formula, system, theory, remark, reaction barrier measured from the free molecule and the empty glass [eV], transition-state energy above the molecule's lowest state beside the bond [eV]
amorphous SiO2, "reaction Si-O + HCl → Si-Cl + H-O of one molecule with one Si-O bond, at one 1.62 Å bond picked for a low transition state, with the attacked Si bonded to 4 O, and the leaving O to 2 Si at an angle of 128° to the bond", PBE0-D3(BJ) on r2SCAN+rVV10 geometries, "barely checked against measurements; a learned potential made the glass; probably about 0.2 eV too low, to judge by coupled cluster on molecules; the highest of 2 saddles; a higher saddle may lie on the way", 0.70, 1.01